adsorbate-free Rh(111), adsorbed product of the step HfCl4 → HfCl3* + Cl*, θ = 1.01 nm⁻² by r²SCAN on r²SCAN+rVV10 geometries (remark: the product may have lower forms) → adsorbate-modified work function 5.23 eV
adsorbate-free Ru(0001), adsorbed product of the step MoO2Cl2 → MoO2Cl* + Cl*, θ = 0.99 nm⁻² by r²SCAN on r²SCAN+rVV10 geometries (remark: the product may have lower forms) → adsorbate-modified work function 5.28 eV
clean NiAl(110), intact adsorbed H2S, θ = 1.08 nm⁻² by r²SCAN on r²SCAN+rVV10 geometries → adsorbate-modified work function 4.15 eV
clean TiN(100), intact adsorbed MoCl5, θ = 0.86 nm⁻² by r²SCAN on r²SCAN+rVV10 geometries (remark: may be in another magnetic state) → adsorbate-modified work function 5.11 eV